{"compound": "gaseous InMe2(iPr-amd)", "system": "name: (N,N'-diisopropylacetamidinato)dimethylindium", "method": "r2SCAN-D4//ωB97X-D3(BJ)", "remark": "not checked against measurements", "vertical ionization energy [eV]": 7.14, "adiabatic ionization energy [eV]": 6.81}
{"compound": "Mg-segregated Cu(001)/TiN(001) coincidence interface", "system": "solute occupying an Cu site 3.0 Å from the interface plane, one per 0.83 nm², surface cells matched 13:9, rotated by 33.7°, TiN strained 1.5% and 1.5%", "method": "DFT-r2SCAN", "remark": "not checked against measurements; an idealized interface, with no sites tried inside the TiN", "segregation energy from a substitutional site in bulk Cu (negative if bound) [eV]": -0.48}
{"compound": "gallium zinc oxide (amorphous, 5 Ga per 1 Zn)", "system": "Zn atom (bonded to 5 O; 3.92 Å from the defect) at an O vacancy holding two H (charge 0; as two H on metals; the missing O was bonded to 3 Ga; nearest metals Ga at 1.9 Å, Ga at 2.1 Å, Ga at 2.6 Å, Ga at 3.0 Å and Ga at 3.4 Å)", "method": "HSE06 on r2SCAN geometries", "remark": "such values missed their lab check; a learned potential made the glass", "quadrupole coupling C_Q of ⁶⁷Zn [MHz]": -11.2}
{"compound": "a layer of atomic F on the Si-terminated NiSi2(111) surface", "system": "9.8 F atoms/nm²", "method": "BEEF-vdW on rescaled rev-vdW-DF2 geometries", "remark": "the same calculation in rev-vdW-DF2 missed its lab check on pure metals; metastable, as a structure with another adatom moved lies lower", "mean adsorption energy per F atom (F taken from gaseous HF minus ½ H2, negative if exothermic) [eV]": -1.17}
{"compound": "bare Pd(111)", "system": "ordered monolayer of the amine C4H11N (R-NH2 → RNH2*, R = butyl), 4.36 molecules per nm², 2 per cell", "method": "r2SCAN+rVV10 on rev-vdW-DF2 geometries", "remark": "this kind of calculation missed its lab check; r2SCAN+rVV10's magnetism here may be an artefact; such changes were mostly too negative", "change in work function on coating [eV]": -2.94}
{"compound": "cubic In₂O₃", "system": "Cr replacing In, charge +2, spin 1/2, on the In site with 6 O at a mean 2.19 Å, about C2 symmetry, nucleus: In with 5 O at 2.14 to 2.17 Å, 3.47 Å from the atom with the most spin, mean of 2 alike", "method": "DFT-HSE06", "quadrupole coupling eQVzz/h of ¹¹⁵In [MHz]": 253, "field-gradient asymmetry η": 0.34, "net spin on the atom (in its Voronoi cell) [electrons]": 0.002, "net s spin on the atom (in its PAW sphere) [electrons]": 0.002, "net p spin on the atom (in its PAW sphere) [electrons]": 0.001}
{"compound": "Hf₀.₇₅Zr₀.₂₅O₂ (polar orthorhombic Pca2₁) doped with Gd on 6.25% of the cation sublattice and charge-balanced by vacancies on 1.56% of O sites", "system": "zero stress, single Hf₂₃Zr₇Gd₂O₆₃ SQS cell, homogeneous polarization switching with polar and spacer layers interchanged", "method": "DFT-r2SCAN", "remark": "the same calculation in r2SCAN+rVV10 missed its lab check; real films switch at far lower fields", "intrinsic coercive field from the path's steepest slope (forward) [MV/cm]": 12.5, "intrinsic coercive field from the path's steepest slope (backward) [MV/cm]": 9.4}
{"compound": "hydroxylated anatase TiO2(001), with 4.7 terminal OH per nm²", "system": "surface Ti atom (bonded to 4 O, and to O of the adsorbate; 1.5 Å below the adsorbate-free surface's top heavy atom) beside reacted MeCHO (turned into C2H5O2 (with OH from the slab, on Ti)), coverage 0.78 per nm²", "method": "r2SCAN ΔSCF on r2SCAN+rVV10 geometries", "remark": "the real surface's full reconstruction is left out; its calibration, in a metal, may not carry over; other products may be lower; less sure for a transition metal in a compound", "core-level Ti 2p3/2 binding energy (from the vacuum level of the adsorbate-free surface, calibrated to one measured line) [eV]": 463.10}